Simulation summary

formula; symmetry; functional; result
Na5HF4; R-3m, no. 166; r2SCAN shifted to the HSE06 gap; "ordinary refractive index at 589 nm 1.42; n_c(589 nm) 1.40"
Sc2Mg3; P4/mmm, no. 123; DFT-r2SCAN; bulk modulus B 49 GPa
Sr2CrTiO6; C2/m, no. 12; r2SCAN+U; "ΔE_hull 16 meV atom⁻¹; theoretical density 5.34 g/cc"
ZrNb3O6; R-3, no. 148; DFT-r2SCAN; "modulus of rigidity (G) 65.3 GPa; Young modulus 171 GPa; Poisson's coefficient ν 0.31; theoretical density 5.50 g/cc; bulk modulus under hydrostatic loading 147 GPa; universal anisotropy index A^U 0.82"
Zn2SnSiN4; Pmn21, no. 31; DFT-r2SCAN; "occupation n_3d per Zn atom 10; VBM-referenced center of mass of the occupied Zn 3d partial DOS -5.37 eV; occupation n_5s per Sn atom 1.0; VBM-referenced center of mass of the occupied Sn 5s partial DOS -8.52 eV; occupation n_5p per Sn atom 1.2; VBM-referenced center of mass of the occupied Sn 5p partial DOS -4.22 eV"
Sr2EuFeO5; Fmmm, no. 69; r2SCAN+U; m_e* 19.00 m0
SmZrF7; P21/c; DFT-r2SCAN; "electron effective mass for density of states calculations 11 m0; effective DOS N_c (T = 300 K) 9.1e+20 cm⁻³; energy of the next conduction band above the lowest one 0.00 eV; m_h* 28 m0; density of states effective mass of holes 19 m0; effective density of states in the valence band at room temperature 2e+21 cm⁻³"
chromatite (CaCrO4); -; GW (G₀W₀@r2SCAN); computed E_g 4.74 eV
YNiZn; Pnma, no. 62; DFT-r2SCAN; "mean atoms-in-molecules (AIM) charge on Y 1.57 e; mean atoms-in-molecules (AIM) charge on Ni -1.15 e; mean atoms-in-molecules (AIM) charge on Zn -0.43 e"
BaZn2(BO3)2; P212121, no. 19; DFT-r2SCAN; "occupation n_5p per Ba atom 5.9; VBM-referenced center of mass of the occupied Ba 5p partial DOS -10.61 eV; occupation n_3d per Zn atom 9.9; VBM-referenced center of mass of the occupied Zn 3d partial DOS -4.28 eV; occupation n_2p per B atom 1.1; VBM-referenced center of mass of the occupied B 2p partial DOS -4.44 eV"
YBiO2F2; P-4m2, no. 115; DFT-r2SCAN; V/N 14.1 Å^3/atom
RbTl2ScF6; P21/c, no. 14; DFT-r2SCAN; "ΔE_hull 12 meV atom⁻¹; cohesion energy 4.51 eV/atom; theoretical density 5.61 g/cc; formation enthalpy with spin-orbit coupling -3.052 eV/atom"